A (0001) slab of intermetallic ScSn₃ [P6₃/mmc] (5.6 Å film) was studied in r2SCAN, where its mean distance to the nearest neighbour equals 3.134 Å, its distance between the film's outermost nuclei equals 2.867 Å and its shortest distance between two atoms equals 3.125 Å.

Within LDA, the (110) surface of CeTe [Pm-3m] (8.0 Å film) is found to have a mean distance to the nearest neighbour of 3.192 Å, a distance between the film's outermost nuclei of 5.503 Å and a shortest distance between two atoms of 3.124 Å.